Calculated properties

H interstitial in amorphous InGaZnO₄ (cooling rate 3 K/ps), 168-atom sample no. 4 by DFT-HSE06 (remark: a learned potential made the glass; not checked against measurements; the RPA puts such levels lower in energy) -> charge transition level ε(+1/-1) below the CBM using the lowest-energy site of each charge state (-1 state restricted to the hydride) -0.93 eV, +1/-1 transition level depth below the conduction band edge, from the global-minimum site of each charge state -0.74 eV